DFT results

At the LDA level, cadmium at a substitutional site in diamond cubic silicon [No. 227] (substituted fraction x = 1/54) (remark: doubtful) shows a net spin moment of the cell of 0.000 μB.
According to BEEF-vdW, Ir substituting for Sn in SrSnO3 [Imma] (1 in 6) has a net spin moment of the cell of 1 μB and a largest spin moment on one atom of 0.623 μB.
According to BEEF-vdW, a tantalum-on-zirconium substitution (site 2 of 2) in Y4Zr3O12 [No. 2] (substituted fraction x = 1/6) has a net spin moment of the cell of 0.999 μB and a largest spin moment on one atom of 0.548 μB.
According to PBEsol, an indium-on-zinc substitution in stannite copper zinc silicon selenide (substituted fraction x = 1/4) (remark: doubtful) has a net spin moment of the cell of 0.324 μB and a largest spin moment on one atom of 0.069 μB.
According to r2SCAN, a neutral copper antisite on the selenium site in Cs4KCuO2Se [No. 123] (periodic cell with 36 atoms) (remark: doubtful) has a net spin moment of the cell of 0.500 μB and a largest spin moment on one atom of 0.058 μB.
According to HLE16, a manganese-on-cadmium substitution (site 4 of 5) in Cd5HgTe6 [No. 1] (substituted fraction x = 1/10) has a net spin moment of the cell of 5.003 μB and a largest spin moment on one atom of 4.547 μB.
According to r2SCAN, a neutral Ga vacancy in CsGaS3 [P21/c] (40-atom cell) has a net spin moment of the cell of 1 μB and a largest spin moment on one atom of 0.389 μB.
At the GAM level, a neutral niobium antisite on the gallium site in Nb2Co2GaBi [No. 122] (periodic cell with 24 atoms) (remark: doubtful: the moment doesn't fit the electron count, so bands are partly filled on this k-mesh) shows a net spin moment of the cell of 1.392 μB and a largest spin moment on one atom of 0.327 μB.
According to r2SCAN+D3(BJ), an arsenic-on-selenium substitution in BaYAgS2Se [No. 63] (substituted fraction x = 1/6) (remark: doubtful) has a net spin moment of the cell of 0.967 μB and a largest spin moment on one atom of 0.244 μB.
At the HSE06+D3(BJ) level, an arsenic-on-sulfur substitution in ordered W0.75Mo0.25S0.5Se1.5 [No. 187] (substituted fraction x = 1/6) (remark: doubtful) shows a net spin moment of the cell of 0.500 μB and a largest spin moment on one atom of 0.095 μB.
At the MS0 level, a magnesium-on-tantalum substitution (site 2 of 2) in SrTa4O11 [No. 182] (substituted fraction x = 1/8) shows a net spin moment of the cell of 3.001 μB and a largest spin moment on one atom of 0.663 μB.
According to PBEsol, Si substituting for P (site 2 of 2) in RbP2H3O6 [P-1] (1 in 4) has a net spin moment of the cell of 1 μB and a largest spin moment on one atom of 0.103 μB.
According to WC, a niobium-on-tin substitution in Ba3MnSn2O9 [No. 164] (substituted fraction x = 1/4) has a net spin moment of the cell of 7 μB and a largest spin moment on one atom of 3.105 μB.
At the r2SCAN level, Te substituting for Cl (next to 6 Cs) in Cs3Ag2Cl3Br2 [Fmmm] (1 in 9) shows a net spin moment of the cell of 1 μB.
At the LDA level, a neutral missing lead atom in Sr2CaPbTe4 [No. 10] (periodic cell with 32 atoms) (remark: doubtful) shows a net spin moment of the cell of 0.444 μB and a largest spin moment on one atom of 0.047 μB.
According to r2SCAN+rVV10, a chlorine-on-selenium substitution in Sr2Mn2OSe2F2 [No. 139] (substituted fraction x = 1/8) (remark: doubtful) has a net spin moment of the cell of 0.000 μB and a largest spin moment on one atom of 4.086 μB.
According to HSE06, a neutral lanthanum antisite on the titanium site (site 1 of 3) in LiLa4Ti3O12 [No. 2] (periodic cell with 40 atoms) has a net spin moment of the cell of 1 μB and a largest spin moment on one atom of 0.485 μB.
At the r2SCAN level, Sb substituting for S (next to 2 Be) in BeHgZnS3 [Imm2] (1 in 15) shows a net spin moment of the cell of 1 μB and a largest spin moment on one atom of 0.167 μB.
At the r2SCAN+rVV10 level, a manganese-on-magnesium substitution in wurtzite-derived Mg2PN3 (substituted fraction x = 1/16) shows a net spin moment of the cell of 5 μB and a largest spin moment on one atom of 4.138 μB.
According to PBEsol, a manganese-on-calcium substitution in rocksalt quicklime (substituted fraction x = 1/16) has a net spin moment of the cell of 5 μB and a largest spin moment on one atom of 4.351 μB.
According to HSE06, a neutral lithium interstitial in SrCuTeO6 [No. 149] (periodic cell with 27 atoms) has a net spin moment of the cell of 4 μB.
According to r2SCAN, V substituting for Cd (site 1 of 3) in MgCd5Te6 [R3] (1 in 10) has a net spin moment of the cell of 3 μB and a largest spin moment on one atom of 2.706 μB.
According to r2SCAN+D3(BJ), As substituting for Te (site 1 of 3) in Ga4Al4Te3Se5 [P3m1] (1 in 9) (remark: doubtful) has a net spin moment of the cell of 0.333 μB and a largest spin moment on one atom of 0.049 μB.
According to r2SCAN+rVV10, Fe substituting for Mn in KMnF3 [I4/mcm] (1 in 8) has a net spin moment of the cell of 1 μB and a largest spin moment on one atom of 4.369 μB.
At the PBEsol level, a gallium-on-germanium substitution in alpha-cristobalite germania (substituted fraction x = 1/8) shows a net spin moment of the cell of 1 μB and a largest spin moment on one atom of 0.154 μB.
According to r2SCAN+D3(BJ), a fluorine-on-oxygen substitution (site 15 of 15) in Al10Ge2O19 [No. 36] (substituted fraction x = 1/38) has a net spin moment of the cell of 1 μB and a largest spin moment on one atom of 0.182 μB.
According to PBEsol, a neutral Si vacancy in GdSiO [C2/m] (24-atom cell) (remark: doubtful) has a net spin moment of the cell of 0.580 μB and a largest spin moment on one atom of 6.824 μB.
According to r2SCAN, a neutral missing sodium atom in NaFeAlH6 [No. 149] (periodic cell with 72 atoms) has a net spin moment of the cell of 1 μB and a largest spin moment on one atom of 0.145 μB.
According to PBEsol, a neutral Mn vacancy (site 1 of 3) in Mn3WO6 [R3] (40-atom cell) has a net spin moment of the cell of 23 μB and a largest spin moment on one atom of 4.060 μB.
According to PBEsol, an iron-on-tungsten substitution in tungsten(VI) oxide [No. 113] (substituted fraction x = 1/8) has a net spin moment of the cell of 3.999 μB and a largest spin moment on one atom of 1.742 μB.
According to PBEsol, a neutral missing cobalt atom in Ca3CoMnO6 [No. 167] (periodic cell with 44 atoms) has a net spin moment of the cell of 23 μB and a largest spin moment on one atom of 2.745 μB.
According to PBEsol+D3, a neutral Br vacancy in Al2S2ClBr [Cm] (36-atom cell) has a net spin moment of the cell of 1 μB and a largest spin moment on one atom of 0.231 μB.